First-principles data

crystal; system; theory; remark; binding energy (positive if bound) relative to 2 separate atoms of interstitial H 3.9 Å into the amorphous SiO2, Fermi level at the VBM of amorphous HfO2 [eV]
V_O + 2 H near the amorphous HfO2/amorphous SiO2 interface, model 2; 0.3 angstroms inside the HfO2 (amorphous) from interface 1; HSE06; "one site in one model; a lower structure may be missing; the passivant doesn't stay bonded at the defect; includes a wider rearrangement of the stack; an unsure charge correction; not checked against measurements"; -0.16